{"compound": "ordered Zr₀.₅Ti₀.₅MoC₂", "space_group": "C2/m", "method": "PBEsol", "remark": "without LO-TO splitting", "highest optical phonon frequency at Γ [cm⁻¹]": 720}
{"compound": "N₅TiVZr₃", "space_group": "Imm2", "method": "MACE-MPA-0 (machine-learned potential)", "remark": "not the ground state; without LO-TO splitting", "highest optical phonon frequency at Γ [cm⁻¹]": 544}
{"compound": "Y2ZnIn", "space_group": "P4/mmm", "method": "PBEsol", "remark": "without LO-TO splitting", "highest optical phonon frequency at Γ [cm⁻¹]": 156}
{"compound": "Na2AuCoO4", "space_group": "Amm2", "method": "MACE-MPA-0 (machine-learned potential)", "remark": "not the ground state; without LO-TO splitting", "highest optical phonon frequency at Γ [cm⁻¹]": 590}